Calculated properties

1. RbTlZn2Cl8 in P-1: r2SCAN+rVV10 nearest neighbours (Zn–Cl) 2.22 Å, nearest neighbours (Tl–Cl) 2.37 Å, nearest neighbours (Rb–Cl) 3.32 Å
2. Li4MnCr3O8 in C2/m: r2SCAN+U nearest neighbours (Mn–O) 1.95 Å, nearest neighbours (Cr–O) 1.99 Å, nearest neighbours (Li–O) 2.04 Å
3. SrSnTa2O7 in I-4m2: r2SCAN nearest neighbours (Ta–O) 1.90 Å, nearest neighbours (Sn–O) 2.34 Å, nearest neighbours (Sr–O) 2.70 Å
4. ZrNiPb in F-43m: r2SCAN nearest neighbours (Ni–Pb) 2.68 Å, nearest neighbours (Zr–Ni) 2.68 Å
5. C18H26Lu2N2O20 in P-1: r2SCAN+rVV10 nearest neighbours (H–O) 0.98 Å, nearest neighbours (H–C) 1.08 Å, nearest neighbours (C–O) 1.25 Å, nearest neighbours (N–C) 1.33 Å, nearest neighbours (C–C) 1.39 Å, nearest neighbours (Lu–O) 2.20 Å
6. KVOF3 in Pnma: r2SCAN+U nearest neighbours (V–O) 1.60 Å, nearest neighbours (V–F) 1.87 Å, nearest neighbours (K–F) 2.67 Å
7. Cu2PdSiSe4 in I-42m: r2SCAN nearest neighbours (Si–Se) 2.29 Å, nearest neighbours (Cu–Se) 2.40 Å, nearest neighbours (Pd–Se) 2.51 Å
8. Zr3Pt3ZnIn2 in Amm2: r2SCAN nearest neighbours (Pt–Zn) 2.59 Å, nearest neighbours (Pt–In) 2.72 Å, nearest neighbours (Zr–Pt) 2.78 Å
9. Na3CmO4 in Fmmm: r2SCAN nearest neighbours (Cm–O) 2.00 Å, nearest neighbours (Na–O) 2.35 Å
10. TlCaUCl6 in P-31c: r2SCAN+U nearest neighbours (Ca–Cl) 2.74 Å, nearest neighbours (U–Cl) 2.78 Å, nearest neighbours (Tl–Cl) 3.23 Å
11. Mg2Ir2Ge in P4/mbm: r2SCAN nearest neighbours (Ir–Ge) 2.40 Å, nearest neighbours (Mg–Ir) 2.74 Å
12. spinel CuCo2Se4: r2SCAN nearest neighbours (Cu–Se) 2.36 Å, nearest neighbours (Co–Se) 2.38 Å
13. Na4LiPa3Se8 in R-3m: r2SCAN+rVV10 nearest neighbours (Pa–Se) 2.87 Å, nearest neighbours (Li–Se) 2.88 Å, nearest neighbours (Na–Se) 2.98 Å
14. NbV5W6 in Immm: r2SCAN nearest neighbours (V–W) 2.62 Å, nearest neighbours (Nb–W) 2.71 Å
15. PtCu3Zn in C2/m: r2SCAN nearest neighbours (Cu–Cu) 2.51 Å, nearest neighbours (Pt–Zn) 2.59 Å
16. CsMgCd3As3 in Pmm2: r2SCAN+rVV10 nearest neighbours (Cd–As) 2.65 Å, nearest neighbours (Mg–As) 2.67 Å, nearest neighbours (Cs–As) 3.83 Å
17. CuFe2S4 in R3m: r2SCAN nearest neighbours (Cu–S) 2.22 Å, nearest neighbours (Fe–S) 2.26 Å
18. KRaAs in Pnma: r2SCAN+rVV10 nearest neighbours (Ra–As) 3.36 Å, nearest neighbours (K–As) 3.46 Å
19. RuSbO4 in P21/c: r2SCAN nearest neighbours (Sb–O) 2.00 Å, nearest neighbours (Ru–O) 2.01 Å
20. La3PtGa3 in Imm2: r2SCAN nearest neighbours (Pt–Ga) 2.52 Å, nearest neighbours (Ga–Ga) 2.62 Å, nearest neighbours (La–Pt) 3.05 Å, nearest neighbours (La–Ga) 3.20 Å
21. AgMgRuF6 in P-31c: r2SCAN nearest neighbours (Mg–F) 2.00 Å, nearest neighbours (Ru–F) 2.01 Å, nearest neighbours (Ag–F) 2.44 Å
22. CaSn3I8 in R-3m: r2SCAN+rVV10 nearest neighbours (Ca–I) 3.13 Å, nearest neighbours (Sn–I) 3.18 Å
23. La2MgAg4In3 in P-4m2: r2SCAN nearest neighbours (Ag–In) 2.66 Å, nearest neighbours (Mg–Ag) 2.76 Å, nearest neighbours (La–In) 3.49 Å
24. Zr8Ti in I4/mmm: r2SCAN nearest neighbours (Zr–Zr) 3.10 Å, nearest neighbours (Zr–Ti) 3.13 Å
25. Cu2MnGaTe4 in I-42m: r2SCAN+rVV10 nearest neighbours (Cu–Te) 2.55 Å, nearest neighbours (Ga–Te) 2.63 Å, nearest neighbours (Mn–Te) 2.67 Å
26. Li2Ba4Cd3P6 in Cmcm: r2SCAN+rVV10 nearest neighbours (P–P) 2.26 Å, nearest neighbours (Li–P) 2.51 Å, nearest neighbours (Cd–P) 2.62 Å, nearest neighbours (Ba–P) 3.21 Å
27. FeNi in C2/m: r2SCAN nearest neighbours (Fe–Ni) 2.44 Å
28. CaMg2Ag4Zn in R-3m: r2SCAN nearest neighbours (Ag–Zn) 2.60 Å, nearest neighbours (Mg–Ag) 2.76 Å, nearest neighbours (Ca–Ag) 3.16 Å
29. MoPd9Zn2 in P4/mmm: r2SCAN nearest neighbours (Pd–Zn) 2.70 Å, nearest neighbours (Mo–Pd) 2.72 Å, nearest neighbours (Pd–Pd) 2.72 Å
30. Ti3VTe8 in R-3m: r2SCAN+rVV10 nearest neighbours (V–Te) 2.75 Å, nearest neighbours (Ti–Te) 2.76 Å
31. ScTiAl2 in P4/mmm: r2SCAN nearest neighbours (Al–Al) 2.90 Å, nearest neighbours (Sc–Ti) 2.90 Å
32. ordered ScGa0.75Al0.25 in Pmm2: r2SCAN nearest neighbours (Ga–Al) 2.54 Å, nearest neighbours (Ga–Ga) 2.54 Å, nearest neighbours (Sc–Ga) 2.86 Å